First-principles data

Compound; Symmetry; System; Functional; Density of states within about 0.2 eV of the Fermi level [states/eV per atom]
ZrPdSi; P-62m; (10-10) surface, 5.7 Å film; r²SCAN; 0.867